Simulation summary

r2SCAN+D3(BJ) run on O (I4/mmm), at 4 GPa, started as I4/mmm finished: calculated E_gap = 0.00 eV